Fr2NaAlCl6 (space group Fm-3m), Ca substituting for Na, 1 in 4
functional: BEEF-vdW
substitution energy: 0.39 eV

trigonal Sc3Ru2Pt (space group P-3m1, No. 164), V_Sc[0] (next to 4 Pt and 4 Ru), 36-atom cell
functional: DFT-PBEsol
average DOS within approximately ±0.4 eV of the Fermi level: 0.530 states/eV per atom

orthorhombic ordered Zr2CuAuAl0.5Ga1.5 (space group Cmm2, No. 35)
functional: DFT (r2SCAN)
theoretical density: 8.098 g/cm3
mean distance to the closest neighbouring atom: 2.613 Å
cell length a: 8.628 Å
lattice parameter b: 8.630 Å
unit cell dimension c: 6.180 Å
mean interatomic distance between gold and its 8 nearest neighbouring atoms: 2.699 Å

monoclinic Cs2BaI4(010) slab (space group C2/m, No. 12), 5.1 Å film
functional: HISS
theoretical electronic band gap: 5.26 eV

monoclinic ordered Sn0.4375Ge0.375Si0.1875 (space group Pm, No. 6), In_Sn (site 1 of 7), 1 in 14
functional: hybrid DFT (HSE06)
theoretical energy gap between occupied and unoccupied states: 0.000 eV

orthorhombic Ca2Cu4AlGe3 (space group C222, No. 21), Fe_Cu (site 2 of 3), 1 in 12
functional: DFT-PBEsol
average DOS within approximately ±0.4 eV of the Fermi level: 0.422 states/eV per atom
near-EF spin polarization: -2.13 %
largest local spin magnetic moment μ_spin: 1.709 Bohr magnetons

Ti3VC2N2 (space group Cm), (010) surface, 4.5 Å film
functional: DFT (r2SCAN)
mean distance to the closest neighbouring atom: 1.984 Å
film thickness measured between the outermost atomic centers: 3.196 Å
minimum nearest-neighbour distance: 1.900 Å

cubic Fe11Ge5 (space group Pm-3m, No. 221), V_Fe[0] (next to 8 Fe), 32-atom cell
functional: DFT-PBEsol
average DOS within approximately ±0.4 eV of the Fermi level: 1.043 states/eV per atom
near-EF spin polarization: -5.57 %
total magnetization of the cell: 26.85 Bohr magnetons
largest local spin magnetic moment μ_spin: 2.621 Bohr magnetons

orthorhombic Sn7Ge2Si5 (space group Imm2, No. 44), Bi_Sn (site 6 of 7), 1 in 14
functional: hybrid DFT (HSE06)
average DOS within approximately ±0.4 eV of the Fermi level: 0.175 states/eV per atom

Sc2AlSi2 (space group P4/mbm)
functional: rSCAN
theoretical electronic band gap: 0.00 eV

Li14P2N6O3 (space group P-3), neutral Li vacancy (9-fold site), 25-atom cell
functional: DFT (r2SCAN)
average outward displacement of the defect's nearest neighbors: -0.063 Å
maximum change in position of a host atom: 0.350 Å

rhombohedral CsIBr2 (cesium dibromoiodide) (space group R-3m, No. 166), (11-20) face, 6.4 Å film
functional: vdW-DF3-opt1
theoretical direct band gap: 2.044 eV